r2SCAN run on Au3Bi2Sn2 (#12), (110) surface plane, slab thickness = 4.0 Å finished: work function = 4.2 eV